DFT results

HSE06 gives F on N's site with added H near the interface of Si3N4 on the polar faces of GaN (1.2 Å into the GaN from interface 1, the Ga face, (0001), of GaN against Si3N4) (remark: one site in one model; one charge is only metastable; includes a wider rearrangement of the stack; its rebonding leaves an atom further out short of a bond; this method missed its lab check) a (+1/0) charge transition level above the VBM of GaN of 4.29 eV and a (+1/-1) charge transition level above the VBM of GaN of 3.71 eV.